Simulation summary

Crystal & Space group & Case & expt. & Method & Result \\
\hline
half-Heusler GeHfPt & - & - & - & MACE-MPA-0 (machine-learned potential) & formation energy -0.98 eV/atom \\
BeS2Zn & P-4m2 & - & - & PBEsol & volume 16.5 Å³/atom \\
Cu & Fm-3m & at 6 GPa & - & TPSS & density of states within about 0.2 eV of the Fermi level 0.287 states/eV per atom; mean Fermi velocity 11.17 10⁵ m/s \\
zinc blende CdSe & F-43m & -0.5% (001) biaxial strain & unstrained CdSe (zincblende, F-43m): density = 5.74 g/cm³ (300 K) & PBEsol & density 5.666 g/cm³; mean distance to the nearest neighbour 2.631 Å; shortest distance from Se to its first shell of neighbours 2.631 Å; longest distance from Se to its first shell of neighbours 2.631 Å; strain normal to the (001) plane 0.721 % \\